DFT results

Within r2SCAN+rVV10, the reaction O-H* + Si(nPr)Cl3 → O-SiCl3* + C3H8 (first ligand exchange) on a-SiO₂ with 4.1 OH/nm² (1.45 nm² cell) (remark: one patch of a glass that a learned potential made) is found to have an interatomic distance of the newly created Si-O bond in the reaction product of 1.60 angstrom.
A C atom (in C4H10AlO; bonded to H, O and 2 C) of reacted AlMe2(OiPr) (split into C4H10AlO (on Si) and CH3 (on Si)) on clean Si(100)-p(2×2) surface with asymmetric dimers (coverage 0.85 per nm²) was studied in PBEsol ΔSCF on r2SCAN+rVV10 geometries (remark: not checked against measurements; other products may be lower; less sure, as electrons probably drifted into a level that the hole pulls down), where its C 1s core-level shift with respect to C bound to H, O and 2 C in gas-phase dimethylaluminum isopropoxide equals 0.19 eV.